Calculated properties

hexagonal Al₃RhTa₂ (P6₃/mmc, hexagonal) / HSE06 / calculated band-gap energy: 0.00 eV